First-principles data

We ran hybrid DFT (HSE06) on AcNiPuO6 in P312 and found that its theoretical Eg (direct) is 2.69 eV.

We ran DFT (r2SCAN) on In5Sn2 in C2/m and found that its width of the photon-energy range with hyperbolic dispersion is 0.00 eV and its mean imaginary part of the interband dielectric function from 800 to 2500 nm is 56.

When Cs7Fe4F15 in P21/c is calculated with r²SCAN+U, the average Bader charge of Cs is 0.91 e, the average Bader charge of Fe is 1.56 e and the average Bader charge of F is -0.84 e.

We ran r²SCAN+U on orthorhombic Sr2MoO4 in Pbca, orthorhombic and found that its electron effective mass mn* (density of states) is 3.4 mₑ, its conduction-band effective DOS at 300 K is 1.6e+20 per cm³, its energy of the next same-spin conduction band above the lowest conduction band is 0.10 eV, its hole effective mass mp* is 1.7 mₑ, its mh* (DOS) is 3.9 mₑ and its valence-band effective DOS at 300 K is 2e+20 per cm³.

When triclinic Ni4O(PO4)2 in P-1, triclinic is calculated with r²SCAN+U, the 3d orbital population per Ni atom (occupied states) is 8.2, the nickel 3d band centre (filled states only, valence band top at zero) is -2.84 eV, the 3p orbital population per P atom (occupied states) is 1.0, the phosphorus 3p band centre (filled states only, valence band top at zero) is -6.01 eV, the 2p orbital population per O atom (occupied states) is 5.1 and the oxygen 2p band centre (filled states only, valence band top at zero) is -3.64 eV.

We ran DFT (r2SCAN) on orthorhombic Y4PtGe8 in Pmm2, orthorhombic and found that its 4d orbital population per Y atom (occupied states) is 2.1, its occupied Y 4d band center relative to the Fermi level is -2.52 eV, its 5d orbital population per Pt atom (occupied states) is 8.9, its occupied Pt 5d band center relative to the Fermi level is -4.14 eV, its 4s orbital population per Ge atom (occupied states) is 1.4 and its occupied Ge 4s band center relative to the Fermi level is -8.42 eV.

When tetragonal Nb2OsB2 in P4/mnc, tetragonal is calculated with DFT (r2SCAN), the real dielectric function ε1(633 nm) is 5.6 and the imaginary permittivity ε″ at 633 nm is 25.

When monoclinic Sc2MgAg6 in C2/m, monoclinic is calculated with DFT (r2SCAN), the unscreened intraband plasma energy is 4.01 eV, the lowest bare plasma energy over all polarisations is 3.50 eV, the lowest plasmon frequency is 9.84 eV, the plasmonic quality factor −ε1/ε2 at 633 nm is 0.13, the solar absorptance at zero transmittance is 42 % and the visible light transmittance of a 10 nm film is 31 %.

When cubic NiZn7 in Fm-3m, cubic is calculated with DFT (r2SCAN), the λ_dip (reflectance) is 490 nm and the reflectance at the dip is 59 %.

When triclinic Ni2CoV3(PO4)6 in P1, triclinic is calculated with hybrid DFT (HSE06), the maximum absolute site-projected moment within Co spheres is 2.60 Bohr magnetons, the maximum absolute site-projected moment within Ni spheres is 1.78 Bohr magnetons and the maximum absolute site-projected moment within V spheres is 0.81 Bohr magnetons.

When Na2Y2SnS6 in C2/m is calculated with DFT (r2SCAN), the mean Bader atomic volume of sodium is 9.7 Å³, the mean Bader atomic volume of yttrium is 14.3 Å³, the mean Bader atomic volume of tin is 14.8 Å³ and the mean Bader atomic volume of sulfur is 33.4 Å³.

When Ca4Ni in Pm-3m is calculated with DFT (r2SCAN), the electronic density of states at the Fermi level N(EF) is 0.65 per eV per atom.

When Bi2ZnF11 in Ibam is calculated with DFT (r2SCAN), the real dielectric function ε1(633 nm) is 2.3 and the imaginary permittivity ε″ at 633 nm is 0.08.

When cubic RhPtAs in F-43m, cubic is calculated with DFT (r2SCAN), the CIELAB lightness L* is 76, the a* value is 7, the b* is 9 and the C* is 12.

When monoclinic Fe3Ir8 in C2/m, monoclinic is calculated with DFT (r2SCAN), the elastic constant C46 is -0.7 GPa.

We ran DFT (r2SCAN) on tetragonal BaCd2F7 in I4/mmm, tetragonal and found that its saturation magnetic polarisation Js is 0.085 T and its spin polarization at EF is -100 %.